crystal	system	method	remark	Arrhenius activation energy of molecular desorption (250 °C) [eV]	log10 of the prefactor of molecular desorption in s⁻¹ (250 °C)	log10 of the rate constant of molecular desorption in s⁻¹ (150 °C)	log10 of the rate constant of molecular desorption in s⁻¹ (250 °C)	log10 of the rate constant of molecular desorption in s⁻¹ (350 °C)	log10 of the rate constant of molecular desorption in s⁻¹ (450 °C)
methylated amorphous SiO2 with 2.8 Si-CH3/nm² and 1.4 OH/nm² (model of SiOCH)	bis(cyclopentadienyl)ruthenium adsorbed, 1.45 nm² cell	transition-state theory on r2SCAN+rVV10	not checked against measurements; one patch of a glass that a learned potential made; the slab may have a lower form	0.64	16.5	8.8	10.3	11.3	12.0